Calculated properties

compound & symmetry & functional & remark & E$_{mix}$ (ref. FeIn$_2$Se$_4$ and FeGa$_2$Se$_4$, both I$\bar{4}$2m) [meV per atom] \\
\hline
GaIn$_3$Fe$_2$Se$_8$ & C2, no. 5 & DFT (r2SCAN) & doubtful: it includes the strain energy of another functional's geometry & 3.376 \\